LaPt2Ga2 [I4/mmm]; r²SCAN; 4s-projected electron count per Ga site in the occupied bands 1.1; band center ε_4s − E_F of occupied Ga states -6.83 eV; 4p-projected electron count per Ga site in the occupied bands 2.1; band center ε_4p − E_F of occupied Ga states -3.52 eV
hexagonal BaSr2Y6O12 [P-6]; HSE06; calculated minimum direct energy gap 4.43 eV; calculated E_g^SOC 4.42 eV